{"formula": "PdPt2NiGe2", "sg": "P3m1", "case": "(11-20) surface, 4.0 Å film", "xc": "hybrid DFT (HSE06)", "remark": "doubtful: it includes the strain energy of another functional's geometry", "surface energy [J/m2]": 1.50}
{"formula": "La1 Ni2 Pd3", "sg": "P6/mmm, hexagonal", "xc": "DFT (r2SCAN)", "computed bandgap energy [eV]": 0.00}
{"formula": "Hf2 Mo1 Nb1 O8", "sg": "C222, orthorhombic", "xc": "hybrid DFT (HSE06)", "magnetic moment per atom [Bohr magnetons per atom]": 0.25}
{"formula": "Pd5 Se4", "sg": "P2₁/c, monoclinic", "case": "(100) surface, 12.9 Å thick film", "xc": "optB88-vdW", "vacuum work function [eV]": 5.42}